Calculated properties

- gas-phase reaction Al(EtCp)Cl2 → Al(EtCp)Cl + Cl: PBE0-D3(BJ) (remark: not checked against measurements) reaction enthalpy at 298 K 464.0 kJ/mol, reaction entropy at 298 K and 1 bar 139 J/(mol K)
- MFM capacitor at V = 0 (film: Pca21 Hf0.5Zr0.5O2 (001), both electrodes: Mo (110)), 8 cation planes thick, ordered alloy, bcc Mo strained to fit the film, abrupt single-domain model, polarization counted from cubic fluorite, with La in place of all the outermost cations and 1/2 O removed for each outermost cation at its top interface, polarized toward the top interface, at the interface that the polarization points away from: r2SCAN+rVV10 (remark: not checked against measurements) areal density of contacts from the film's O to the electrode's Mo 18.9 per nm², shortest length of contacts from the film's O to the electrode's Mo 2.07 Å, mean length of contacts from the film's O to the electrode's Mo 2.19 Å, areal density of contacts from the film's Hf to the electrode's Mo 12.6 per nm², shortest length of contacts from the film's Hf to the electrode's Mo 2.94 Å, mean length of contacts from the film's Hf to the electrode's Mo 3.41 Å
- isolated system of one neutral arsenic atom and one neutral molybdenum atom, lowest state identified, spin-unrestricted SCF: scalar-relativistic r2SCAN expectation value of S² (0.3 Å apart) 0.75, expectation value of S² (0.35 Å apart) 0.75, expectation value of S² (0.4 Å apart) 0.75, expectation value of S² (0.45 Å apart) 3.76, expectation value of S² (0.5 Å apart) 0.75, expectation value of S² (0.6 Å apart) 0.75
- rutile GeO2, nitrogen interstitial (N_i): DD-RSH-CAM (remark: a lower state may be missing; this method missed its lab check on levels) zero phonon line (hole capture at charge 0) 2.65 eV, relaxation energy (hole capture at charge 0) 1.68 eV, mean phonon energy (hole capture at charge 0) 100 meV, lower bound on the Huang Rhys factor (hole capture at charge 0) 16.7, classical barrier to nonradiative capture (hole capture at charge 0) 0.14 eV
- H2(ads) → 2 H(ads) on Ir(111) covered with 2.9 CH2CHCH2 nm⁻², simulation cell of 1.03 nm² in the surface plane: rev-vdW-DF2 (remark: the saddle is mainly another motion than the bond's breaking) H-H distance in the transition state (breaking bond) 0.77 Å, magnitude of the transition state's imaginary frequency (rigid slab) 377 cm-1, net Bader charge on the adsorbate in the transition state 0.01 e, zero-point correction to the forward barrier -0.02 eV
- aqueous [Au(CH2N5)(H2O)], linear, singlet, ligand bound by 1 ring N; ligand, in any protonation state: 5-aminotetrazolate: ωB97M-V/SMD//B3LYP-D4 with no outer waters Wiberg bond order from Au to the ligand's ring N 0.49, Wiberg bond order from Au to water 0.27
- reaction Ru(dmbd)(CO)3* → Ru(CO)3* + dmbd* on Ru/Si-terminated CsCl-type RuSi(110), dmbd: 2,3-dimethylbutadiene: optB88-vdW//rev-vdW-DF2 (remark: this method puts whole depositions too far uphill) reaction energy (each species adsorbed separately) -1.61 eV
- surface-bound Si3H8 on silicon-terminated NbSi2(10-12): r2SCAN+rVV10//rev-vdW-DF2 (remark: the same calculation in rev-vdW-DF2 missed its lab check; some starts fell apart, so it may be short-lived) adsorption energy (negative if bound) -1.59 eV, formation energy (against SiH4(g) and H2(g)) -1.41 eV
- AbA BcB AbA CaC AcA polytype of 5-layer MoS2, site order: bottom to top, uppercase = anion: rev-vdW-DF2 (remark: not checked against measurements) lattice constant (fixed at the lone layer's) 3.163 Å, interlayer binding energy (per interface) 22.69 meV/Å², electrostatic potential step (vacuum above minus below) 63.0 mV, out-of-plane 2D polarization (positive upward) 0.558 pC/m
- AsGa [F-43m, cubic], [11-2] shear on (111) at fixed hydrostatic p = 4 GPa, other σ_ij relaxed, σ and ε taken with respect to the unsheared state at p: GGA-PBEsol true shear stress (at 1.4% shear strain) 0.50 GPa, true shear stress (at 3.5% shear strain) 1.19 GPa, true shear stress (at 7% shear strain) 2.20 GPa, true shear stress (at 10.5% shear strain) 3.06 GPa, true shear stress (at 14% shear strain) 3.75 GPa, true shear stress (at 17.5% shear strain) 4.24 GPa
- Si0.5Ge0.5(100)-(2×1), with one H on each dimer atom, etch step (*Si)2(*SiH)GeH + HCl(g) → (*Si)(*SiH)GeHCl + *SiH (HCl breaking the Ge-Si back bond), at a site where one Ge atom starts bonded to H at 1.54, Si at 2.40, Si at 2.41, Si at 2.44 Å, 1.22 nm² cell: r2SCAN+rVV10 (remark: one random arrangement of the alloy) zero-point correction to the adsorption energy before reaction 0.03 eV
- TiN [Fm-3m], in uniaxial strain normal to (111), lateral lattice held: r2SCAN meta-GGA true tensile stress (at 1.2% tensile strain) 6.38 GPa, true tensile stress (at 3% tensile strain) 15.4 GPa, true tensile stress (at 6% tensile strain) 29.0 GPa, true tensile stress (at 9% tensile strain) 41.1 GPa, true tensile stress (at 12% tensile strain) 51.8 GPa
- low quartz (O2Si), oxygen monovacancy paired with a tin-on-silicon substitution (VO–SnSi), total magnetization (μB): 1 for q = +1, 0 for q = 0: HISS + one-dimensional multiphonon theory with HSE06 coupling (remark: one charge is never the lowest (negative U); one vibration describes it poorly; near or past the s-wave limit, so it only shows fast capture; such values missed their lab check badly, and real capture can be far faster) direct multiphonon capture cross-section at 300 K (hole capture at charge 0) 3.4e-14 cm²
- amorphous In-Ga-Zn-O (In:Ga:Zn = 3:1:2), Zn atom (bonded to 3 O; 3.22 Å from the defect) at interstitial H (charge -1; as H on metal; nearest metals Zn at 1.7 Å, Ga at 1.8 Å, In at 2.6 Å, Ga at 3.2 Å and Zn at 3.2 Å): r2SCAN meta-GGA (remark: such values missed their lab check; a learned potential made the glass; usually not the lowest form at this charge) quadrupole coupling C_Q of ⁶⁷Zn -50.4 MHz, field-gradient asymmetry η 0.69
- hydrogenated amorphous silicon carbon nitride (SiCN:H) with 39 at.% H (model composition Si36N22C28H54), reaction Si-CH3 + NH3 → Si-NH2 + CH4 of one molecule with one Si-CH3 bond, representative scissile bond of 1.87 Å, attacked Si center bearing 2 N and 2 C, departing C bearing 3 H and 1 Si, angled 107°, 111° and 115° from that bond: transition-state theory on r2SCAN+rVV10 (remark: not checked against measurements; the glass is a bond-switching model; other bonds change too; includes the molecule's move from another atom, where it may react more easily; no tunnelling or back reaction) log10 of the prefactor in s⁻¹ (including the zero-point term, 25 °C) 16.5, log10 of the rate constant in s⁻¹ (once the molecule is beside the bond, 400 °C) 4.7, log10 of the prefactor in s⁻¹ (including the zero-point term, 400 °C) 15.0, log10 of the rate constant in s⁻¹ (once the molecule is beside the bond, 900 °C) 8.7, log10 of the prefactor in s⁻¹ (including the zero-point term, 900 °C) 14.6
- amorphous indium gallium oxide with an atomic In:Ga ratio of 1:1, Ga atom (bonded to 4 O; 2.55 Å from the defect) at interstitial H (charge -1; as H on metal; nearest metals Ga at 1.6 Å, Ga at 2.5 Å, Ga at 2.5 Å, In at 2.9 Å and Ga at 3.2 Å): HSE06 on r2SCAN geometries (remark: such values missed their lab check; a learned potential made the glass; usually not the lowest form at this charge) quadrupole coupling C_Q of ⁷¹Ga 18.1 MHz
- bare (0001)-oriented ruthenium surface, surface Ru atom (bonded to 9 Ru, and to 2 C and Cr of the adsorbate; 0.1 Å above the adsorbate-free surface's top heavy atom; one of 2 alike) beside reacted Cr(CO)6 (split into C4CrO4 (on Ru) and 2 × CO (on Ru)), surface coverage 0.99 nm⁻²: r2SCAN on r2SCAN+rVV10 geometries (remark: other products may be lower) Bader charge of Ru (ground state) 0.10 e, Bader charge of Ru (with the core hole, counting its charge) -0.20 e
- amorphous HfO2 bearing 6.7 OH groups per square nanometer, I atom (bonded to Hf, and to Hf of the surface) of intact adsorbed HfI4, surface coverage 0.84 nm⁻²: r2SCAN ΔSCF on r2SCAN+rVV10 geometries (remark: its lab check passed, but had no case like this; one small patch, and a learned potential made the glass) core-level I 3d5/2 binding energy (from the vacuum level of the adsorbate-free surface, calibrated to one measured line) 623.56 eV
- gaseous SiH3NHSiH3: ωB97X-D3(BJ) dipole moment 0.92 D
- bare Cu(111), S atom (bonded to H and C, and to Cu of the surface) of intact adsorbed MeSH, coverage 1.14 per nm²: RPBE ΔSCF on r2SCAN+rVV10 geometries (remark: not checked against measurements) core-level S 2p3/2 binding-energy shift (relative to S bonded to H and C in gaseous MeSH, after adding the adsorbate-free surface's work function) -1.08 eV
- brookite TiO2 with 2 Sr for Ti and 2 O vacancies in 8 formula units, lowest-energy configuration found, zero stress: GGA-PBEsol (remark: the same calculation in r2SCAN+rVV10 missed its lab check; the rutile cell is probably only metastable; the rutile cell is partly reconstructed; functionals give different forms of the rutile cell; the brookite cell is probably only metastable; the brookite cell is partly reconstructed; these methods wrongly put other TiO2 phases below rutile; the brookite cell's phonons weren't tested) energy relative to the rutile phase -110.3 meV per formula unit
- Si dangling bond back-bonded to three C atoms near the Al2O3/4H-SiC(0001) interface, depth 0.9 Å in the 4H-SiC, Al2O3 on Si-face (0001), interface 1: HSE06 hybrid DFT (remark: one site in one model; this method failed its lab check) transition level above valence band of 4H-SiC (+1/0) 1.65 eV, transition level below conduction band of 4H-SiC (+1/0) 1.49 eV, transition level above valence band of amorphous Al2O3 (+1/0) 3.25 eV, transition level below conduction band of amorphous Al2O3 (+1/0) 2.19 eV, transition level above valence band of 4H-SiC (0/-1) 2.55 eV, transition level below conduction band of 4H-SiC (0/-1) 0.59 eV
- GeSi3 [P-4m2, tetragonal], rhenium-on-silicon substitution (ReSi), chemically ordered alloy, 1c position with a first shell of 4 Si at a mean radius of 2.36 Å: r2SCAN meta-GGA distance from the Re atom to its nearest neighbour, Si (charge 0) 2.37 Å, displacement of the Re atom from the lattice site (charge 0) 0.03 Å
- gaseous BF3, p = 10 Pa, p(N2) = 100 Pa: unimolecular rate theory on r2SCAN-D4//PBE0-D3(BJ) (remark: the same calculation in ωB97M-V missed its lab check on main-group rates) log10 of an upper bound on the total one-step unimolecular decomposition rate in s⁻¹ (100 °C) -82.7, log10 of an upper bound on the total one-step unimolecular decomposition rate in s⁻¹ (200 °C) -62.4, log10 of an upper bound on the total one-step unimolecular decomposition rate in s⁻¹ (300 °C) -49.3, log10 of an upper bound on the total one-step unimolecular decomposition rate in s⁻¹ (400 °C) -40.1
- bcc Mo(110) with 8.0 C atoms per nm², deposited at random and annealed, mean of 2 samples, 112 Å² surface cell: PBEsol + Boltzmann transport (remark: the same calculation in r2SCAN missed its lab check) diffuseness 1 - p of electron scattering (share of drift momentum lost, 0 if specular) 0.771, added resistivity times thickness per surface of a thick film (averaged over current directions) 7.90 μΩ cm nm, added resistivity times thickness per surface of a thick film (current along [001]) 9.00 μΩ cm nm, added resistivity times thickness per surface of a thick film (current along [1-10]) 6.80 μΩ cm nm
- HCl on β-Si3N4(10-10) with surface coverages of 4.5 NH2/nm² and 4.5 NH/nm², 0.76 intact molecules per nm²: ωB97M-V//r2SCAN+rVV10 (remark: not checked against measurements; at best metastable, as a reacted form is lower in r2SCAN+rVV10) adsorption energy (negative if bound) -0.22 eV
- Ta [Im-3m], under a constant hydrostatic pressure of 4 GPa, in tension along [111], other stresses relaxed, stress and strain counted from the hydrostatic state: r2SCAN meta-GGA (remark: the structure may change to another form before the highest stress) transverse strain (along [1-10], at 9.4% tensile strain) -3.2 %, transverse strain (along [1-10], at 10% tensile strain) -3.4 %, transverse strain (along [1-10], at 12.5% tensile strain) -4.2 %, transverse strain (along [1-10], at 15% tensile strain) -4.8 %, transverse strain (along [1-10], at 17.5% tensile strain) -5.3 %, transverse strain (along [1-10], at 20% tensile strain) -5.8 %
- Si [Fd-3m], interstitial Zn at the 90° Shockley partial, Burgers vector 1/6⟨112⟩, line along ⟨110⟩, glide plane (111), core structure: glide set, with the double-period reconstruction, one defect per 15.4 Å of line: r2SCAN meta-GGA distance from Zn to its nearest atom (in the bulk, charge +1) 2.46 Å, Löwdin charge of Zn (in the bulk, charge +1) 1.24 e, Hirshfeld moment of Zn (in the bulk, charge +1) 0.15 μB
- HfO2 (polar orthorhombic, No. 29) doped with Gd and Nb on 12.5% and 12.5% of the cation sites respectively, zero stress, single Hf24Gd4Nb4O64 SQS, single domain, axis 1 ∥ long axis, axis 3 ∥ P (fluorite reference): r2SCAN meta-GGA (remark: not checked against measurements) piezoelectric constant d33 -2.6 pm/V, piezoelectric constant d31 -7.8 pm/V, piezoelectric constant d32 -2.0 pm/V, piezoelectric constant d15 -5.5 pm/V, piezoelectric constant d24 9.3 pm/V, piezoelectric constant d33,f of a clamped film (along c) -4.98 pm/V
- perovskite phase of LaLuO3, (001)-oriented film under +2% biaxial strain, space group P21/m: DFT-LDA (remark: not checked against measurements) strain energy relative to the stress-free cell 47.8 meV per formula unit, mean in-plane stress (positive if tensile) 5.4 GPa
- amorphous indium gallium oxide with an atomic In:Ga ratio of 1:5, Ga atom (bonded to 4 O at 1.83 to 1.88 Å) (the higher in coupling of 2 such), defect-free, melt-quenched sample 1: r2SCAN with semicore states (remark: such values missed their lab check; a learned potential made the glass) quadrupole coupling C_Q of ⁷¹Ga 24.7 MHz
- rhombohedral BaO3Ti, arsenic-on-oxygen substitution (AsO), growth conditions chosen to minimise the dopant's formation energy, chemical potentials of -0.18 eV (As) and -4.18 eV (O) referenced to the elements: r2SCAN with HSE06 band edges (remark: not checked against measurements) formation energy with Fermi level in mid gap 2.77 eV